Simulation summary

IrB [No. 63]
functional: optB88-vdW//rev-vdW-DF2
remark: not checked against measurements
energy of formation: -0.20 eV per atom

H2O on OH-terminated Si(111), all top-layer Si dangling bonds capped by OH, non-dissociative adsorption, θ = 0.87 nm⁻²
functional: r2SCAN+rVV10
remark: an idealized termination
deformation energy of the surface: 0.11 eV
deformation energy of the adsorbate: 0.01 eV
interaction energy of the deformed adsorbate and surface: -0.95 eV
nonlocal dispersion term of the adsorption energy: -0.10 eV
zero-point energy change on adsorption: 0.12 eV
highest harmonic wavenumber of the adsorbate: 3595 cm-1